DFT results

r²SCAN run on Ag₂Sr₅Zn (space group I4/mcm) finished: spontaneous magnetization = 0.002 T, spin polarisation P(E_F) = -5 %